DFT results

Calculations on a platinum atom occupying a copper lattice site (Pt(Cu)) in theta-CuGa2 (1 in 8) with DFT-LDA yield a lattice constant a of 2.796 Å, a lattice constant c of 5.704 Å, a mean distance from the doped site to its 12 nearest neighbours of 2.671 Å and a change in volume per atom of 1.289 %.
Calculations on the (11-20) surface of Lu1 O3 Y1 (space group P3m1) (5.4 Å film) with GGA-PBEsol yield an electron affinity of 1.63 eV.